Computed values

With DFT-r2SCAN, we obtain for spinel CrMn<sub>2</sub>O<sub>4</sub> [Fd-3m, cubic] a formation energy of -1.99 eV per atom.

Calculations on Mo<sub>2</sub>VP<sub>3</sub> [P6<sub>3</sub>/mmc, hexagonal] with DFT-r2SCAN yield a formation energy of -0.78 eV per atom.

With DFT-r2SCAN, we obtain for Ni<sub>3</sub>CaO<sub>6</sub> [C2/m, monoclinic] a formation energy of -1.51 eV per atom.

With r²SCAN+rVV10, we obtain for LiCrO<sub>2</sub> (lithium chromium oxide) [R3m, rhombohedral] a formation energy of -2.44 eV per atom.

With DFT-r2SCAN, we obtain for Ce2RuIr3 [R-3m] (no spin) a formation energy of -0.69 eV per atom.

With DFT-r2SCAN, we obtain for Ba<sub>2</sub>OSe [P4/nmm, tetragonal] a formation energy of -2.55 eV per atom.

With DFT-r2SCAN, we obtain for FeSbO<sub>4</sub> (iron(III) antimonate) [P-42<sub>1</sub>m, tetragonal] a formation energy of -1.61 eV per atom.

Calculations on Mn<sub>2</sub>MgLiTe<sub>4</sub> [I-4, tetragonal] with r²SCANh yield a formation energy of -0.78 eV per atom.

Calculations on Mn4CuGe3O [P6322] with DFT-r2SCAN yield a formation energy of -0.42 eV per atom.

With DFT-r2SCAN, we obtain for InGd<sub>3</sub>Si [Cmmm, orthorhombic] a formation energy of -0.63 eV per atom.

With DFT-PBE, we obtain for Co<sub>17</sub>Sc<sub>2</sub> [R-3m, rhombohedral] a formation energy of -0.09 eV per atom.

Calculations on Sn<sub>4</sub>Cs<sub>2</sub>Se<sub>9</sub> [C2, monoclinic] with DFT-r2SCAN yield a formation energy of -0.67 eV per atom.

With DFT-r2SCAN, we obtain for Zn<sub>2</sub>IrSc [Fm-3m, cubic] a formation energy of -0.53 eV per atom.

Calculations on InLiRb<sub>2</sub>F<sub>6</sub> [C2/c, monoclinic] (spin-unpolarized) with DFT-r2SCAN yield a formation energy of -2.96 eV per atom.

Calculations on Be<sub>3</sub>Ni<sub>2</sub>V [P6/mmm, hexagonal] with DFT-r2SCAN yield a formation energy of -0.27 eV per atom.

With DFT-r2SCAN, we obtain for Zn<sub>3</sub>CuYTe<sub>5</sub> [P3m1, trigonal] a formation energy of -0.76 eV per atom.

With DFT-r2SCAN, we obtain for GdIr2Si2 [I4/mmm] a formation energy of -1.15 eV per atom.

With r²SCAN0, we obtain for Ca<sub>2</sub>KCsF<sub>6</sub> [Cmmm, orthorhombic] a formation energy of -3.77 eV per atom.

Calculations on Be<sub>3</sub>SiB<sub>2</sub> [I-42d, tetragonal] with DFT-PBE yield a formation energy of -0.05 eV per atom.

With DFT-r2SCAN, we obtain for AlMn<sub>2</sub>Si [I4/mmm, tetragonal] a formation energy of -0.31 eV per atom.

With DFT-r2SCAN, we obtain for Ga<sub>4</sub>LuYb [P-3m1, trigonal] a formation energy of -0.63 eV per atom.

Calculations on La2CoCrO6 [P21/c] with DFT-PBE yield a formation energy of -2.50 eV per atom.

Calculations on Na5LiSb2 [P-4m2] with DFT-r2SCAN yield a formation energy of -0.57 eV per atom.

With DFT-r2SCAN, we obtain for TiP<sub>2</sub>Se<sub>3</sub>S<sub>3</sub> [P-3, trigonal] a formation energy of -0.60 eV per atom.

With DFT-r2SCAN, we obtain for Na<sub>3</sub>BSe<sub>3</sub> [P6<sub>3</sub>/m, hexagonal] a formation energy of -0.93 eV per atom.

With r²SCAN+rVV10, we obtain for TcSe2O6 [Imm2] a formation energy of -1.03 eV per atom.

With DFT-r2SCAN, we obtain for Ca6PtHg3 [Immm] a formation energy of -0.60 eV per atom.

With DFT-r2SCAN, we obtain for InAg<sub>2</sub>Mg [Fm-3m, cubic] a formation energy of -0.16 eV per atom.

Calculations on Cd<sub>3</sub>Sm [Fm-3m, cubic] with DFT-r2SCAN yield a formation energy of -0.35 eV per atom.

Calculations on CoRb<sub>2</sub>F<sub>6</sub> [I4/mmm, tetragonal] with DFT-r2SCAN yield a formation energy of -2.57 eV per atom.

With DFT-PBE, we obtain for Heusler ScPd2Al [Fm-3m] a formation energy of -0.94 eV per atom.

Calculations on Fe<sub>3</sub>Na<sub>7</sub>O<sub>10</sub> [C2/m, monoclinic] with r²SCAN+U yield a formation energy of -1.57 eV per atom.